First-principles data

DD-PBE0 on HSE06 geometries predicts that a S_N-Zr_Al pair in aluminum nitride (AlN) (charge +1, spin 1/2, about Cs symmetry, nucleus: Zr with 4 N at 2.04 to 2.42 Å and 1 S at 2.44 Å, part of the defect and with the most spin) (remark: hardly checked against measurements for such a metal; much of the isotropic part may be the PAW potential's error; the isotropic part is numerically unsure by about 3 MHz; the orbital term is left out, and may be large; the isotropic part lacks core polarization) has an a_iso(⁹¹Zr) of 96.3 MHz.
HSE gives F on O's site next to F on O's site in ZrSiO4 [I41/amd] (charge +1, spin 1/2, about C2 symmetry, nucleus: Zr with 6 O at 2.14 to 2.33 Å and 2 F at 2.32 Å, with the most spin) (remark: hardly checked against measurements for such a metal; this charge is never the stable one; much of the isotropic part may be the PAW potential's error; the isotropic part is numerically unsure by about 3 MHz; the orbital term is left out, and may be large; the isotropic part lacks core polarization) an a_iso(⁹¹Zr) of 168 MHz.
HSE predicts that the Au_Zr defect in monoclinic zirconium dioxide [P2_1/c, No. 14] (charge 0, spin 1/2, about C1 symmetry, nucleus: Zr with 7 O at 2.06 to 2.25 Å, 4.77 Å from the atom with the most spin) (remark: this charge is never the stable one; the isotropic part is numerically unsure by about 3 MHz; the isotropic part lacks core polarization) has an a_iso(⁹¹Zr) of -2.64 MHz.
r2SCAN on HSE06 geometries predicts that F on O's site next to La on Hf's site in HfZrO4 [Pc] (polar orthorhombic phase, Hf and Zr in alternate (001) planes, charge +1, spin 1/2, on the O site with 1 Hf and 2 Zr at a mean 2.11 Å, about C1 symmetry, nucleus: Zr with 7 O at 2.02 to 2.29 Å, 4.02 Å from the atom with the most spin) (remark: a lower, rearranged state exists; the isotropic part is numerically unsure by about 3 MHz; the isotropic part lacks core polarization; in a test radical the isotropic part was over 25% off the all-electron value) has an a_iso(⁹¹Zr) of -12.6 MHz.